Calculated properties

formula	space group	method	result
HfZrTiNb	P4mm	r²SCAN	unscreened intraband plasma energy 4.28 eV; lowest of the three principal unscreened plasma energies 3.62 eV; energy of the lowest plasmon mode 12.44 eV; plasmonic figure of merit −ε′/ε″ at 633 nm 0.18; solar absorptivity of the opaque material 37 %; daylight transmittance of a 10 nm film 20 %
YIrGa3	Pm-3m	r²SCAN	unscreened intraband plasma energy 2.99 eV; energy of the lowest plasmon mode 15.38 eV; solar absorptivity of the opaque material 47 %; daylight transmittance of a 10 nm film 23 %; average imaginary part of the interband relative permittivity (800–2500 nm) 31